First-principles data

[r2SCAN meta-GGA] Cu_Ti substitutional defect in amorphous Ti₄₂C₁₇N₄₁, mean over sites (remark: not checked against measurements; a learned potential made the glass; some hops differ from the host atom's; sites were chosen for an easy hop of the host's atom): solute–vacancy binding energy for an adjacent Ti vacancy (positive = attraction) = 0.34 eV
[r2SCAN meta-GGA] Ta on Ti's site in amorphous TiN, mean over sites (remark: not checked against measurements; a learned potential made the glass; sites were chosen for an easy hop of the host's atom): solute–vacancy binding energy for an adjacent Ti vacancy (positive = attraction) = 0.05 eV, migration barrier into a neighboring Ti vacancy = 2.06 eV, excess activation energy of vacancy-mediated hopping over Ti's own (hop barrier difference less vacancy binding) = 0.52 eV
[r2SCAN meta-GGA] Sn on Ti's site in amorphous TiN, mean over sites (remark: not checked against measurements; a learned potential made the glass; some hops differ from the host atom's; sites were chosen for an easy hop of the host's atom): solute–vacancy binding energy for an adjacent Ti vacancy (positive = attraction) = 0.37 eV, excess activation energy of vacancy-mediated hopping over Ti's own (hop barrier difference less vacancy binding) = -1.04 eV
[PBEsol on r2SCAN geometries] Ru on Ti's site in amorphous Ti35Al15N50, mean over sites (remark: not checked against measurements; a learned potential made the glass; some hops don't start from their lowest state; only 2 sites gave a value; sites were chosen for an easy hop of the host's atom): solute–vacancy binding energy for an adjacent Ti vacancy (positive = attraction) = -0.16 eV, excess activation energy of vacancy-mediated hopping over Ti's own (hop barrier difference less vacancy binding) = 0.41 eV